DFT results

PBEsol on rescaled r2SCAN geometries run on TiSi₂ (Fddd, orthorhombic), migration of the O interstitial, a < b < c (remark: not checked against measurements; reaching this path from the most stable site may cost more) finished: energy barrier to diffusion parallel to the (010) plane uncorrected for zero-point vibrations = 0.50 eV, activation energy for migration in the (010) plane including r2SCAN zero-point energy = 0.48 eV